1. K2SnS2 (P21/c): r2SCAN+rVV10 compression modulus 19 GPa
2. Ta4Ni2C (Fd-3m): DFT (r2SCAN) compression modulus 244 GPa